Calculated properties

Q: What does r²SCAN + SOC give for orthorhombic PrAsS (Pnma) (remark: The undoped crystal's own electrons and holes change the coefficient by 10 μV/K or more up to 10¹⁸ per cm³ at 300 K, up to 10¹⁹ at 600 K and up to 10²⁰ at 900 K, and the second set's often at heavier doping and lower temperature too. Those values, of which some even have their sign reversed, hang on the gap, and on giving electrons and holes the same relaxation time. r2SCAN usually makes a gap too narrow. In the DFT code and without spin-orbit coupling, HSE06 gives these bands a gap of 0.05 eV)?
A: The intrinsic carrier concentration n_i at T = 300 K is 1e+18 per cm³, the intrinsic carrier concentration n_i at T = 600 K is 7.8e+18 per cm³ and the intrinsic carrier concentration n_i at T = 900 K is 2.2e+19 per cm³.

Q: What does r²SCAN + SOC give for InGaSb2 (I-42d) (remark: The undoped crystal's own electrons and holes change the coefficient by 10 μV/K or more up to 10¹⁸ per cm³ at 300 K, up to 10¹⁹ at 600 K and up to 10¹⁹ at 900 K, and the second set's often at heavier doping and lower temperature too. Those values, of which some even have their sign reversed, hang on the gap, and on giving electrons and holes the same relaxation time. r2SCAN usually makes a gap too narrow. HSE06 gives these bands a gap of 0.39 eV)?
A: The intrinsic carrier concentration n_i at T = 300 K is 9.7e+16 per cm³, the intrinsic carrier concentration n_i at T = 600 K is 7e+17 per cm³ and the intrinsic carrier concentration n_i at T = 900 K is 3e+18 per cm³.

Task: estimate the HSE06 + SOC result for trigonal InSiTe₃ (P-31m).
Answer: intrinsic carrier concentration n_i at T = 600 K 1.7e+16 per cm³ and intrinsic carrier concentration n_i at T = 900 K 5.9e+17 per cm³

Q: What does r²SCAN + SOC give for Ag2SnTe2Se (Cmc21) (remark: The undoped crystal's own electrons and holes change the coefficient by 10 μV/K or more up to 10¹⁹ per cm³ at 300 K, up to 10²⁰ at 600 K and up to 10²⁰ at 900 K, and the second set's often at heavier doping and lower temperature too. Those values, of which some even have their sign reversed, hang on the gap, and on giving electrons and holes the same relaxation time. r2SCAN usually makes a gap too narrow. HSE06 gives these bands a gap of 0.37 eV)?
A: The intrinsic carrier concentration n_i at T = 300 K is 5.2e+17 per cm³, the intrinsic carrier concentration n_i at T = 600 K is 4.7e+18 per cm³ and the intrinsic carrier concentration n_i at T = 900 K is 2e+19 per cm³.

Task: estimate the HSE06 + SOC result for tetragonal Ba₂HfSe₄ (I4/mmm).
Answer: intrinsic carrier concentration n_i at T = 600 K 1.8e+15 per cm³ and intrinsic carrier concentration n_i at T = 900 K 1.3e+17 per cm³

Task: estimate the r²SCAN + SOC result for monoclinic SrPt₄As₆ (C2/c) (remark: The undoped crystal's own electrons and holes change the coefficient by 10 μV/K or more up to 10¹⁹ per cm³ at 600 K and up to 10²⁰ at 900 K, and the second set's often at heavier doping and lower temperature too. Those values, of which some even have their sign reversed, hang on the gap, and on giving electrons and holes the same relaxation time. r2SCAN usually makes a gap too narrow. HSE06 gives these bands a gap of 0.49 eV).
Answer: intrinsic carrier concentration n_i at T = 300 K 3.1e+16 per cm³, intrinsic carrier concentration n_i at T = 600 K 2.4e+18 per cm³ and intrinsic carrier concentration n_i at T = 900 K 1.5e+19 per cm³

Task: estimate the HSE06 + SOC result for CuPt-ordered InGaP2 (R3m).
Answer: intrinsic carrier concentration n_i at T = 900 K 2.3e+15 per cm³

Task: estimate the HSE06 + SOC result for monoclinic La₂BiO₅ (P2₁/c).
Answer: intrinsic carrier concentration n_i at T = 300 K 5.2e+18 per cm³, intrinsic carrier concentration n_i at T = 600 K 4.8e+19 per cm³ and intrinsic carrier concentration n_i at T = 900 K 1.3e+20 per cm³

Q: What does HSE06 + SOC give for hexagonal MoNiP₂ (P6₃/mmc)?
A: The intrinsic carrier concentration n_i at T = 300 K is 1.5e+21 per cm³, the intrinsic carrier concentration n_i at T = 600 K is 1.6e+21 per cm³ and the intrinsic carrier concentration n_i at T = 900 K is 1.7e+21 per cm³.

Task: estimate the HSE06 + SOC result for orthorhombic indium(III) selenide (Imm2).
Answer: intrinsic carrier concentration n_i at T = 600 K 4.7e+14 per cm³ and intrinsic carrier concentration n_i at T = 900 K 3.4e+16 per cm³

Task: estimate the HSE06 + SOC result for cubic TiPtSi (F-43m).
Answer: intrinsic carrier concentration n_i at T = 900 K 2.1e+16 per cm³

Task: estimate the r²SCAN + SOC result for Ag6Te2Se (C2/m) (remark: The undoped crystal's own electrons and holes change the coefficient by 10 μV/K or more up to 10¹⁹ per cm³ at 300 K, up to 10²⁰ at 600 K and up to 10²⁰ at 900 K, and the second set's often at heavier doping and lower temperature too. Those values, of which some even have their sign reversed, hang on the gap, and on giving electrons and holes the same relaxation time. r2SCAN usually makes a gap too narrow. HSE06 gives these bands a gap of 0.07 eV).
Answer: intrinsic carrier concentration n_i at T = 300 K 1.4e+18 per cm³, intrinsic carrier concentration n_i at T = 600 K 9.3e+18 per cm³ and intrinsic carrier concentration n_i at T = 900 K 2.3e+19 per cm³

Q: What does HSE06 + SOC give for hexagonal W₇MoSe₁₆ (P-6m2)?
A: The intrinsic carrier concentration n_i at T = 900 K is 2.7e+16 per cm³.

Q: What does HSE06 + SOC give for CuInZrSeS2 (Cmcm)?
A: The intrinsic carrier concentration n_i at T = 600 K is 4.7e+15 per cm³ and the intrinsic carrier concentration n_i at T = 900 K is 3e+17 per cm³.

Task: estimate the HSE06 + SOC result for monoclinic KCu₃Se₂ (C2/m).
Answer: intrinsic carrier concentration n_i at T = 600 K 2.1e+15 per cm³ and intrinsic carrier concentration n_i at T = 900 K 1.1e+17 per cm³

Q: What does r²SCAN + SOC give for AgCuCdSiS4 (I-4) (remark: The undoped crystal's own electrons and holes change the coefficient by 10 μV/K or more up to 10¹⁸ per cm³ at 900 K, and the second set's often at heavier doping and lower temperature too. Those values hang on the gap, and on giving electrons and holes the same relaxation time. r2SCAN usually makes a gap too narrow. HSE06 gives these bands a gap of 2.10 eV)?
A: The intrinsic carrier concentration n_i at T = 900 K is 3.8e+16 per cm³.

Q: What does HSE06 + SOC give for tetragonal NaAlSi (P4/nmm)?
A: The intrinsic carrier concentration n_i at T = 300 K is 1.7e+20 per cm³, the intrinsic carrier concentration n_i at T = 600 K is 2.1e+20 per cm³ and the intrinsic carrier concentration n_i at T = 900 K is 2.6e+20 per cm³.

Task: estimate the r²SCAN + SOC result for orthorhombic Sr₃As₄ (Fdd2) (remark: The undoped crystal's own electrons and holes change the coefficient by 10 μV/K or more up to 10¹⁸ per cm³ at 600 K and up to 10¹⁹ at 900 K, and the second set's often at heavier doping and lower temperature too. Those values, of which some even have their sign reversed, hang on the gap, and on giving electrons and holes the same relaxation time. r2SCAN usually makes a gap too narrow. HSE06 gives these bands a gap of 1.12 eV).
Answer: intrinsic carrier concentration n_i at T = 600 K 4.9e+16 per cm³ and intrinsic carrier concentration n_i at T = 900 K 1.6e+18 per cm³

Q: What does r²SCAN + SOC give for monoclinic TeSeO (P2₁/m)?
A: The intrinsic carrier concentration n_i at T = 900 K is 1.6e+16 per cm³.

Q: What does r²SCAN + SOC give for orthorhombic BaSrMgAsP (Cmc2₁)?
A: The intrinsic carrier concentration n_i at T = 600 K is 2.9e+14 per cm³ and the intrinsic carrier concentration n_i at T = 900 K is 3.4e+16 per cm³.

Q: What does r²SCAN + SOC give for tetragonal potassium uranate (I4/mmm)?
A: The intrinsic carrier concentration n_i at T = 900 K is 3.3e+16 per cm³.

Q: What does r²SCAN + SOC give for tetragonal SrCuTeF (P4/nmm)?
A: The intrinsic carrier concentration n_i at T = 900 K is 1.7e+15 per cm³.

Q: What does HSE06 + SOC give for orthorhombic BaSrZnAs₂ (Cmc2₁)?
A: The intrinsic carrier concentration n_i at T = 600 K is 7.5e+14 per cm³ and the intrinsic carrier concentration n_i at T = 900 K is 5.7e+16 per cm³.

Q: What does HSE06 + SOC give for monoclinic Ga₂AlTe₃ (C2/m)?
A: The intrinsic carrier concentration n_i at T = 900 K is 1.1e+15 per cm³.